1. MgCdSi₂As₄ (No. 82): r2SCAN+rVV10 calculated density 4.37 g cm⁻³, energy relative to competing phases -1 meV/atom, cohesion energy 3.43 eV/atom
2. Dy₃GaS₆ (No. 36): r2SCAN+rVV10 calculated density 5.54 g cm⁻³, energy relative to competing phases -7 meV/atom; vs experiment: density 5.58 g/cm³ (orthorhombic, X-ray density)
3. NpPd7 (Fm-3m): GGA-PBEsol calculated density 13.09 g cm⁻³, energy relative to competing phases 14 meV/atom, Fermi-level density of states 1.80 per eV per atom
4. YSb₃Te₆ (No. 11): r2SCAN+D4 calculated density 6.03 g cm⁻³, energy relative to competing phases 38 meV/atom
5. TaGa₂ (No. 65): optB86b-vdW calculated density 11.02 g cm⁻³, energy relative to competing phases 81 meV/atom, Fermi-level density of states 0.35 per eV per atom
6. Zn₂SiO₄ phase III: r2SCAN+rVV10 calculated density 4.33 g cm⁻³, energy relative to competing phases 14 meV/atom, cohesion energy 5.07 eV/atom; vs experiment: Zn2SiO4 (willemite, R-3): density 4 g/cm³ (specific gravity)
7. TiWRe (No. 63): r²SCAN calculated density 15.06 g cm⁻³, energy relative to competing phases -18 meV/atom, cohesion energy 7.09 eV/atom, Fermi-level density of states 0.39 per eV per atom
8. AuAsO₄ (No. 15): r2SCAN+U calculated density 6.06 g cm⁻³, energy relative to competing phases -45 meV/atom
9. BaSb (No. 189): r²SCAN calculated density 4.92 g cm⁻³, energy relative to competing phases -11 meV/atom, cohesion energy 3.53 eV/atom
10. Ga₈BiAs₇ (No. 216): r²SCAN calculated density 5.63 g cm⁻³, energy relative to competing phases 37 meV/atom, cohesion energy 3.18 eV/atom
11. LiSrYS₃ (No. 63): r²SCAN calculated density 3.47 g cm⁻³, energy relative to competing phases 23 meV/atom, cohesion energy 4.93 eV/atom
12. CaBi₂Te₄ (No. 166): r2SCAN+rVV10 calculated density 6.67 g cm⁻³, energy relative to competing phases 23 meV/atom, cohesion energy 3.19 eV/atom
13. LuAlO3 (Pnma): r²SCAN calculated density 8.34 g cm⁻³, energy relative to competing phases 9 meV/atom, cohesion energy 6.87 eV/atom; vs experiment: density 8.34 g/cm³ (perovskite, single crystal)
14. LiTaO₂ (No. 194): r²SCAN calculated density 9.63 g cm⁻³, energy relative to competing phases -28 meV/atom, cohesion energy 6.39 eV/atom
15. MgMn₅O₈ (No. 119): r2SCAN+rVV10 calculated density 4.65 g cm⁻³, energy relative to competing phases 2 meV/atom, cohesion energy 5.25 eV/atom
16. NbCuGa (Amm2): r²SCAN calculated density 8.72 g cm⁻³, energy relative to competing phases 52 meV/atom, cohesion energy 4.65 eV/atom, Fermi-level density of states 0.36 per eV per atom
17. SrCu₃Mn₄O₁₂ (No. 204): r2SCAN+U calculated density 6.02 g cm⁻³, energy relative to competing phases 16 meV/atom, Fermi-level density of states 0.02 per eV per atom
18. Y3Bi2Te (Immm): r2SCAN+rVV10 calculated density 7.39 g cm⁻³, energy relative to competing phases 0 meV/atom, cohesion energy 4.74 eV/atom, Fermi-level density of states 0.32 per eV per atom
19. CuMg₂AlSe₄ (No. 121): r²SCAN calculated density 3.97 g cm⁻³, energy relative to competing phases 18 meV/atom, cohesion energy 3.73 eV/atom
20. La4Ge2Bi (I-42d): r²SCAN calculated density 6.89 g cm⁻³, energy relative to competing phases 21 meV/atom, cohesion energy 4.69 eV/atom, Fermi-level density of states 0.66 per eV per atom
21. CuAlSnS4 (Imma): r2SCAN+rVV10 calculated density 4.27 g cm⁻³, energy relative to competing phases -16 meV/atom, cohesion energy 4.17 eV/atom; vs experiment: CuAlSnS4 (α, cubic): density 4.08 g/cm³ (direct density measurement)
22. RbInO (No. 12): r²SCAN calculated density 4.74 g cm⁻³, energy relative to competing phases 5 meV/atom
23. NiPdGe (No. 129): r²SCAN calculated density 9.75 g cm⁻³, energy relative to competing phases -45 meV/atom, cohesion energy 4.65 eV/atom, Fermi-level density of states 0.15 per eV per atom; vs experiment: density 9.74 g/cm³ (PbFCl type, X-ray density, X-ray diffraction)
24. PdBi (No. 194): r²SCAN calculated density 11.57 g cm⁻³, energy relative to competing phases -47 meV/atom, cohesion energy 3.49 eV/atom, Fermi-level density of states 0.42 per eV per atom; vs experiment: density 11.88 g/cm³ (sobolevskite, X-ray density)
25. Y5Se5S2 (C2/m): r2SCAN+rVV10 calculated density 5.05 g cm⁻³, energy relative to competing phases 0 meV/atom, cohesion energy 5.70 eV/atom, Fermi-level density of states 0.13 per eV per atom
26. ScNi₃Zn₉ (No. 12): r²SCAN calculated density 7.57 g cm⁻³, energy relative to competing phases -2 meV/atom, cohesion energy 2.66 eV/atom, Fermi-level density of states 0.38 per eV per atom
27. Cu₃VO₄ (No. 8), spin-unpolarized: r2SCAN+U calculated density 5.51 g cm⁻³
28. La₂Sn₂O₇ pyrochlore: r²SCAN calculated density 6.75 g cm⁻³, energy relative to competing phases -120 meV/atom, cohesion energy 5.93 eV/atom
29. Th₅SiS₄ (No. 71): r²SCAN calculated density 8.99 g cm⁻³, energy relative to competing phases 7 meV/atom, cohesion energy 6.42 eV/atom, Fermi-level density of states 0.58 per eV per atom
30. CdGa₄Sb₄S (No. 160): r²SCAN calculated density 5.36 g cm⁻³, energy relative to competing phases 8 meV/atom, cohesion energy 2.90 eV/atom
31. Ag₂HgSnTe₄ (No. 121): r2SCAN+rVV10 calculated density 6.50 g cm⁻³, energy relative to competing phases 18 meV/atom, cohesion energy 2.69 eV/atom, Fermi-level density of states 0.01 per eV per atom
32. MgBeTe₂ (No. 122): r²SCAN calculated density 4.31 g cm⁻³, energy relative to competing phases 38 meV/atom, cohesion energy 3.24 eV/atom